{"compound": "InP", "system": "Mg at the In position (Mg_{In}), in the q = -1 charge state", "method": "r2SCAN", "separation between the magnesium atom and each of its 4 nearest phosphorus atoms [Å]": 2.53, "k_stretch(Mg–P) for the 4 nearest P atoms [eV/Å²]": 4.2}